| Compound | Case | Method | Remark | Shortest C–O bond [angstrom] | Length of the longest carbon–oxygen bond [angstrom] | C–C_surf bond length [angstrom] | Vertical position with respect to the top non-H surface atom prior to adsorption [angstrom] |
|---|---|---|---|---|---|---|---|
| (101)-oriented α-cristobalite SiO$_{2}$ with 4.9 × 10¹⁴ surface Si-CH$_{3}$ groups/cm² | C atom (in CO2; bonded to 2 O, and to C of the surface) of reacted CO2 (turned into C2H3O2 (with CH3 from the slab, on Si)), adsorbed at a surface density of 0.61 × 10¹⁴ per cm² | r²SCAN+rVV10 | other products may be lower | 1.20 | 1.36 | 1.50 | 0.3 |